Calculations on TiC2O6 (C222) with GGA-PBE (remark: doubtful: the cell and its end members may not have kept one structure) yield a formation energy referenced to the P6222 phases of TiO2 and CO2 of -112.2 meV per atom.